Compound & Space group & System & Functional & Result \\
\hline
Cs$_2$ZnF$_5$ & P4/mmm & +2% biaxial strain in the (001) plane & LDA & energy relative to the unstrained cell 1.828 meV/atom; mean in-plane stress, positive in tension 0.789 GPa \\
La2YLuPSbBi2 & Pm & - & vdW-DF-cx & density of states within about 0.4 eV of the Fermi level 0.213 states/eV per atom \\